{"compound": "barium copper oxide (BaCu₃O₄)", "space_group": "Cmmm, orthorhombic", "method": "DFT (r2SCAN)", "density [g/cm³]": 5.45, "energy above competing phases [meV/atom]": -5, "cohesive energy [eV/atom]": 4.44}
{"compound": "Rb2SnTa2O7", "space_group": "Fmm2", "method": "DFT (r2SCAN)", "density [g/cm³]": 6.91, "energy above competing phases [meV/atom]": 63, "cohesive energy [eV/atom]": 5.93}
{"compound": "ScCN₂F", "space_group": "Pmmm, orthorhombic", "method": "DFT (r2SCAN)", "density [g/cm³]": 2.42, "cohesive energy [eV/atom]": 6.17}
{"compound": "cobalt gallium vanadium selenide (CoGaV₃Se₈)", "space_group": "R3m, rhombohedral", "method": "DFT (r2SCAN)", "density [g/cm³]": 5.65, "energy above competing phases [meV/atom]": 1, "cohesive energy [eV/atom]": 4.01}
{"compound": "cadmium iron fluoride (CdFeF₄)", "space_group": "I4/mcm, tetragonal", "method": "r²SCAN+U", "density [g/cm³]": 5.47, "energy above competing phases [meV/atom]": 46}
{"compound": "NdKSiS₄", "space_group": "P2₁, monoclinic", "method": "r²SCAN+rVV10", "density [g/cm³]": 3.23, "energy above competing phases [meV/atom]": -47, "experiment": "NdKSiS4 (monoclinic): density = 3.211 g/cm³ (single crystal, X-ray density)"}
{"compound": "BN", "space_group": "F-43m", "method": "DFT (r2SCAN)", "density [g/cm³]": 3.50, "cohesive energy [eV/atom]": 6.77, "experiment": "density = 3.49 g/cm³ (cubic (c-BN)), cohesive energy = 6.7 eV per atom (zincblende)"}
{"compound": "manganese technetium oxide (MnTcO₃)", "space_group": "R3c, rhombohedral", "method": "r²SCAN+U", "density [g/cm³]": 6.03}
{"compound": "barium lutetium oxide (BaLu₂O₄)", "space_group": "Cmcm, orthorhombic", "method": "DFT (r2SCAN)", "density [g/cm³]": 8.72, "energy above competing phases [meV/atom]": 45, "cohesive energy [eV/atom]": 6.68}
{"compound": "sodium tin arsenide (NaSnAs)", "space_group": "P6₃mc, hexagonal", "method": "DFT (r2SCAN)", "density [g/cm³]": 4.39, "energy above competing phases [meV/atom]": -26}
{"compound": "Ca₆LaCu₃ intermetallic", "space_group": "P6₃mc, hexagonal", "method": "DFT-PBE", "density [g/cm³]": 3.06, "energy above competing phases [meV/atom]": 45, "cohesive energy [eV/atom]": 2.68, "states at Fermi level [per eV per atom]": 0.95}
{"compound": "copper manganese oxide (Cu₂Mn₃O₈)", "space_group": "C2/m, monoclinic", "method": "DFT (r2SCAN)", "density [g/cm³]": 5.36, "energy above competing phases [meV/atom]": 13, "cohesive energy [eV/atom]": 4.70, "experiment": "density = 5.23 g/cm³ (monoclinic, single crystal, directly measured density, not X-ray)"}
{"compound": "rubidium tin arsenide (Rb₂SnAs₂)", "space_group": "Ibam, orthorhombic", "method": "r²SCAN+rVV10", "density [g/cm³]": 4.06, "energy above competing phases [meV/atom]": -7, "cohesive energy [eV/atom]": 2.80}
{"compound": "calcium iron oxide (Ca₃Fe₃O₈)", "space_group": "Cm, monoclinic", "method": "r²SCAN+U", "density [g/cm³]": 4.22, "energy above competing phases [meV/atom]": 31}
{"compound": "lutetium nickel phosphide (Lu₂Ni₁₂P₇)", "space_group": "P6̄, hexagonal", "method": "DFT (r2SCAN)", "density [g/cm³]": 8.39, "energy above competing phases [meV/atom]": -8, "cohesive energy [eV/atom]": 5.00, "states at Fermi level [per eV per atom]": 0.47}
{"compound": "Tl3(NO3)Br2", "space_group": "Amm2", "method": "r²SCAN+rVV10", "density [g/cm³]": 6.98, "energy above competing phases [meV/atom]": 22, "cohesive energy [eV/atom]": 3.35}
{"compound": "lanthanum manganese phosphide (La₂Mn₃P₄)", "space_group": "Ibam, orthorhombic", "method": "DFT (r2SCAN)", "density [g/cm³]": 5.22, "energy above competing phases [meV/atom]": 58, "cohesive energy [eV/atom]": 4.51, "states at Fermi level [per eV per atom]": 0.12}
{"compound": "Be₃BN₃", "space_group": "P6₃, hexagonal", "method": "DFT (r2SCAN)", "density [g/cm³]": 2.68, "energy above competing phases [meV/atom]": 210, "cohesive energy [eV/atom]": 5.62}
{"compound": "iron fluoride (Fe₂F₇)", "space_group": "Imma, orthorhombic", "method": "r²SCAN+U", "density [g/cm³]": 3.30, "energy above competing phases [meV/atom]": 27}
{"compound": "Cs2MnF5", "space_group": "P4/mmm", "method": "r²SCAN+U", "density [g/cm³]": 3.97, "energy above competing phases [meV/atom]": -36}
{"compound": "palladium platinum fluoride (Pd₂PtF₆)", "space_group": "P4₂/mnm, tetragonal", "method": "DFT (r2SCAN)", "density [g/cm³]": 6.73, "energy above competing phases [meV/atom]": 152, "cohesive energy [eV/atom]": 3.36}
{"compound": "CaCdSe₂O₆", "space_group": "P2₁/c, monoclinic", "method": "DFT (r2SCAN)", "density [g/cm³]": 4.82, "energy above competing phases [meV/atom]": 14, "cohesive energy [eV/atom]": 4.09}
{"compound": "NaMnO2", "space_group": "P21/c", "method": "r²SCAN+U", "density [g/cm³]": 4.10, "experiment": "NaMnO2 (β, Pmmn): density = 4.2 g/cm³"}
{"compound": "NaCsSiO₃", "space_group": "Fmmm, orthorhombic", "method": "DFT (r2SCAN)", "density [g/cm³]": 3.58, "energy above competing phases [meV/atom]": 132, "cohesive energy [eV/atom]": 4.88}